First-principles data

CH4 adsorbed on β-Si3N4(0001) with 6.0 Cl and 6.0 NH per nm², coverage 0.67 per nm², intact; r2SCAN+rVV10; shortest nonbonded C···Cl distance between adsorbate C and surface Cl 3.51 Å; largest C-H bond length change, adsorbed minus free molecule 0.002 Å